Calculated properties

PET-OMat-S (machine-learned potential) gives Hf4ZrC5 in R-3m a G_H of 165.6 GPa, a VRH Young's modulus of 401.1 GPa, a C11 of 447.1 GPa, a C12 of 118.1 GPa, a C13 of 128.8 GPa and a C33 of 435.4 GPa.